First-principles data

At the r2SCAN meta-GGA level, the (101) surface of monoclinic CdSbS₂Br (C2/m) (outermost layer S, subsurface S and Br) shows an energy of occupied surface states above the valence band maximum of 0.12 eV, a surface LUMO depth below the bulk conduction band minimum of 0.51 eV and a half the trace of the surface stress tensor (tensile positive) of 0.4 N/m.

At the HSE06 hybrid DFT level, a random substitutional alloy of LuHoGe₂O₇ (P4₁2₁2) (remark: 4f levels left out) shows a theoretical energy gap of 5.71 eV.

At the r2SCAN+U level, the (101̄2) surface of trigonal LaCrTeO₆ (P3̄1c) (outermost layer 2 O, subsurface 2 O and CrTe) shows a sphere-integrated magnetic moment of the topmost chromium atoms of 2.29 μ_B.

According to r2SCAN with HSE06 band edges, a Cu interstitial (Cuᵢ) in orthorhombic CuBSe₂ (Pna2₁) (Δμ at the growth limit of lowest defect ΔHf) (remark: further charges may be stable) has an energy of defect formation with the Fermi level at the gap centre of 2.56 eV.

At the r2SCAN with HSE06 band edges level, a H interstitial defect (Hᵢ) in aragonite-type strontium carbonate (Δμ at the growth limit of lowest defect ΔHf) shows a formation energy at the VBM for charge state +1 of -1.15 eV and a formation energy at the VBM for charge state -1 of 5.96 eV.

According to r2SCAN with HSE06 band edges, a Cd atom occupying an Ag lattice site (Cd_Ag) in tetragonal SrAgSF (P4/nmm) (Δμ at the growth limit of lowest defect ΔHf) (remark: further charges may be stable; The perfect crystal gains by a distortion that a defect or a carrier set off in another calculation, so it is probably unstable at 0 K, and these numbers are for the undistorted form) has a formation energy at the VBM for charge state +1 of -0.54 eV.

At the r2SCAN meta-GGA level, the (010) surface of orthorhombic Hf₂Ga₃ (Fdd2) (outermost layer half a plane of Ga, subsurface Hf) shows a half the trace of the surface stress tensor (tensile positive) of 1.9 N/m.

At the r2SCAN meta-GGA level, the (011) surface of CuZn2(AsO4)2 (P-1) (ending in Zn over O) shows an energy of occupied surface states above the valence band maximum of 0.19 eV and a half the trace of the surface stress tensor (tensile positive) of -1.2 N/m.

At the r2SCAN+rVV10 with HSE06 band edges level, antisite Mg on the Cd sublattice (Mg_Cd) in tetragonal ordered Mg₀.₅Cd₀.₅Te (I4̄2d) (Δμ at the growth limit of lowest defect ΔHf) shows an energy of defect formation with the Fermi level at the gap centre of -0.01 eV.

At the r2SCAN meta-GGA level, the complex formed by Be at a substitutional site and P at a substitutional site (Be_C–P_C) in diamond (carbon) shows a (+/0) charge transition level above the VBM of 0.74 eV and a (0/−) charge transition level above the VBM of 1.38 eV.

According to r2SCAN meta-GGA, the (010) surface of orthorhombic Pd₅Ga₃ (Pbam) (outermost layer half a plane of PdGa, subsurface Pd) has a half the trace of the surface stress tensor (tensile positive) of 1.9 N/m.

According to r2SCAN with HSE06 band edges, antisite Sr on the Ga sublattice (Sr_Ga) in hexagonal Sr₃GaN₃ (P6₃/m) has an unpaired-electron count n_unp at a net charge of +1 of 2, an unpaired-electron count n_unp at a net charge of 0 of 1 and an unpaired-electron count n_unp at a net charge of -1 of 0.00.

According to r2SCAN meta-GGA, a random alloy of Nb0.75Zr0.25B2 (P6/mmm) has a mean Nb–B NN distance of 2.46 Å and a mean Zr–B NN distance of 2.48 Å.

According to r2SCAN+rVV10 with HSE06 band edges, Si on Se's site in SiSe2 (P21/c) (site 4e at 0.49 0.19 0.73, in the growth that favours it most) has an energy of defect formation with the Fermi level at the gap centre of 2.22 eV.

At the HSE06 hybrid DFT level, a Cl atom occupying an O lattice site (Cl_O) in orthorhombic Mg₃Nb₂O₈ (Cmce) (8f site at (0, 0.0, 0.24)) (remark: further charges may be stable) shows a (+/0) charge transition level above the VBM of 4.92 eV and a (+/0) charge transition level below the CBM of 1.19 eV.

At the r2SCAN with HSE06 band edges level, a Cu vacancy (V_Cu) in monoclinic CuAuSe₄ (P2₁/m) (Δμ at the growth limit of lowest defect ΔHf) shows an energy of defect formation with the Fermi level at the gap centre of 0.48 eV.

According to r2SCAN meta-GGA, the (001) surface of orthorhombic scandium monogermanide (Cmcm) (outermost layer ScGe, subsurface ScGe) has a work function Φ of 3.70 eV.

At the r2SCAN+rVV10 level, the (011̄) surface of triclinic Sm(NH₂SO₃)₃·2H₂O (P1̄) (outermost layer O (out of HO), subsurface H, H (out of HO) and O) shows a specific surface energy of 0.39 J/m².

At the HSE06 hybrid DFT level, the (001) surface of monoclinic Ca₂FeSbO₆ (P2₁/c) (outermost layer 2 O, subsurface FeSb, from the bulk band edges) shows an ionization energy of 7.01 eV.

According to r2SCAN meta-GGA, the (010) surface of orthorhombic Sr₂YAlS₅ (Cmc2₁) (outermost layer S, subsurface S) has a specific surface energy of 0.52 J/m².

According to r2SCAN meta-GGA, the (110) surface of cubic Sc₃AlO (Pm3̄m) (outermost layer ScAlO, subsurface 2 Sc) has a work function Φ of 3.19 eV.

At the r2SCAN+rVV10 level, a neutral Dy vacancy (V_Dy) in rhombohedral K₄NdDy₃Te₈ (R3̄m) (Dy-rich) shows an unrelaxed formation energy E_f of 7.71 eV.

According to HSE06 hybrid DFT, the (001) surface of triclinic zinc pyrovanadate (P1̄) (outermost layer O, subsurface O and Zn, from the bulk band edges) has an ionization energy of 8.21 eV.

At the r2SCAN meta-GGA level, the (001) surface of HfAu4Zn (C2/m) (ending in half a plane of Zn over Au) shows a half the trace of the surface stress tensor (tensile positive) of 0.9 N/m.